{"compound": "Sn₂Cd₂Ir", "space_group": "P4/nbm", "system": "superlattice with a 2 + 2 repeat", "method": "WC", "DOS within ~0.4 eV of EF [states/eV per atom]": 0.513}
{"compound": "HfZrNi2Si2Ge2", "space_group": "Pmm2", "system": "1 + 1 superlattice", "method": "DFT (PBEsol)", "volume [Å³/atom]": 15.2}
{"compound": "MnCuNaTeSe", "space_group": "P3m1", "system": "superlattice with a 1 + 1 repeat", "method": "HSE06 hybrid DFT", "ΔEf [eV/atom]": -0.80}
{"compound": "Ta2Te2Se3S3", "space_group": "Pm", "system": "1 + 1 superlattice", "method": "DFT (PBEsol)", "ΔEf [eV/atom]": -0.52}
{"compound": "CuLiSr₂P₂", "space_group": "Pmm2", "system": "superlattice with a 2 + 2 repeat", "method": "HSE12", "bulk elastic modulus [GPa]": 56}
{"compound": "VZn₂Se₄", "space_group": "I4̄", "method": "SCAN", "net spin moment [μB/atom]": 0.14}
{"compound": "AlInSe₃", "space_group": "R3m", "method": "r2SCAN+D3(BJ)", "average electron effective mass [m_e]": 0.17}
{"compound": "MgAgSc₂", "space_group": "Cmcm", "method": "DFT (PBEsol)", "ΔEf [eV/atom]": -0.17}
{"compound": "CdAgNaSeS", "space_group": "P3m1", "system": "superlattice with a 3 + 3 repeat", "method": "DFT (PBEsol)", "volume [Å³/atom]": 22.3}
{"compound": "InNi₂Cu₂Sb", "space_group": "Imm2", "system": "superlattice with a 1 + 1 repeat", "method": "MACE-MPA-0 (machine-learned potential)", "volume [Å³/atom]": 15.0}
{"compound": "ordered Hf₀.₅Zr₀.₅TiIr", "space_group": "Pmma", "system": "superlattice with a 2 + 2 repeat", "method": "r2SCAN meta-GGA", "ΔEf [eV/atom]": -0.86}
{"compound": "Co₂Al", "space_group": "Fd3̄m", "method": "MS1", "remark": "doubtful: the run may have ended in a false, metastable or unconverged electronic or spin state", "net spin moment [μB/atom]": 0.57}